Calculated properties

Task: estimate the HSE06@PBE result for Li₄SrTe₂Br₂ (P4/mmm, tetragonal) (on the lattice of Li4SrSe2Br2).
Answer: calculated band gap 3.39 eV

Task: estimate the r2SCAN result for wurtzite BeO (P6₃mc, hexagonal) (+3.6% biaxial strain in the (0001) plane, other dimensions held).
Answer: calculated band gap 7.36 eV
In experiments on unstrained BeO (bromellite, P63mc), the band gap is 10.2 eV.

Task: estimate the HSE06 result for InGaO₃ (C2/m, monoclinic).
Answer: calculated band gap 3.10 eV
Measurements on InGaO3 (C2/m) find a band gap of 3.3 eV (β-Ga2O3 type, approximate).

Q: What does PBEsol give for CuIn₂GeO₆ (P6̄m2, hexagonal)?
A: The calculated band gap is 0.00 eV.

Task: estimate the PBE result for Ta₃Nb₂VN₆ (P3, trigonal) (+2.4% biaxial strain in the (0001) plane, other dimensions held).
Answer: calculated band gap 0.00 eV

Task: estimate the LDA result for LuNbO₄ (P4̄m2, tetragonal).
Answer: calculated band gap 1.19 eV

Task: estimate the HSE06@PBE result for ordered Cd₀.₅Zn₀.₅S (P3m1, trigonal) (+0.5% biaxial strain in the (0001) plane).
Answer: calculated band gap 2.37 eV

Q: What does HSE06 give for ordered Si₀.₅Sn₀.₅ (P6₃mc, hexagonal)?
A: The calculated band gap is 0.76 eV.